First-principles data

In dangling bond (backed by two P and one O) with Si in place of the In near the interface of HfO2 on In-terminated InP(001), within InP at 1.0 Å from interface 2, formed by HfO2 and the lower InP(001) surface ending in a cation plane | DFT (r2SCAN) (remark: one site in one model; shallow levels aren't counted) | stable charge state q for E_F anywhere in the InP band gap: 2 e